Computed values

## Ca2Mn4As3P (P-3m1)
r2SCAN+rVV10 results
largest atomic moment: 3.99 μB
magnetisation: 0.00 T
lead of parallel spins over the best other order: -359 meV per magnetic atom

## trigonal AcPaPt2P2 (P-3m1)
r2SCAN meta-GGA results
largest atomic moment: 0.37 μB
magnetisation: 0.00 T
size of the spin polarisation at Fermi level: 0.0 %
lead of parallel spins over the best other order: -6 meV per magnetic atom